Simulation summary

| compound | space group | method | result |
|---|---|---|---|
| LuOBiS₂ | P4/nmm, tetragonal | PBE+D3(BJ) | average volume per atom 20.7 Å³ per atom |
| Cd₂SeTe | Cm, monoclinic | DFT (PBEsol) | conduction-band effective mass 0.05 m0 |
| WTiSi₂ | R3̄m, rhombohedral | DFT (PBEsol) | average volume per atom 15.7 Å³ per atom |
| SnSiO₄ | C2/c, monoclinic | rigid-ion Morse (force field) | average volume per atom 18.4 Å³ per atom |